KTlO2 (I4/mcm) was studied in r2SCAN+rVV10, where its ΔHf equals -1.06 eV atom⁻¹.
CsNiZnP₄ (I4̄m2) was studied in r2SCAN, where its total magnetic moment per atom equals 0.00 μB per atom.
Within HSE06, KVWCl₆ (P1) is found to have a computed band gap of 2.84 eV.
Within r2SCAN, Pa3As4 (I-43d) (no spin) is found to have a crystallographic density Dx of 10.50 g cm⁻³, an E_coh per atom of 5.54 eV atom⁻¹ and a density of states at the Fermi level of 1.638 per eV per atom.
Within r2SCAN+U, LiTlMnF6 (P312) is found to have a crystallographic density Dx of 5.54 g cm⁻³ and a formation energy with respect to competing phases of 57 meV/atom.
Within r2SCAN+rVV10, RbRuF₆ (rubidium hexafluororuthenate(V)) (R3̄) is found to have a computed smallest direct gap of 2.26 eV.
Ca₄SbAsO (I4mm) was studied in r2SCAN+rVV10, harmonic, where its r2SCAN-calculated lowest optical vibrational frequency at Γ (minus sign for imaginary modes) equals 92 1/cm, its max. phonon frequency at q = 0 (r2SCAN, without NAC) equals 390 1/cm, its lowest r2SCAN phonon frequency at zone-boundary points q = G/2 (negative if imaginary) equals 49 1/cm, its frequency of the most unstable phonon mode from r2SCAN (negative, or 0 if all modes are stable) equals 0 1/cm, its max. phonon freq. (r2SCAN) equals 458 1/cm and its average phonon frequency (r2SCAN) equals 187 1/cm.
CsRbIn₂F₆ (R3) was studied in r2SCAN, where its crystallographic density Dx equals 4.64 g cm⁻³, its formation energy with respect to competing phases equals 44 meV/atom and its E_coh per atom equals 3.86 eV atom⁻¹.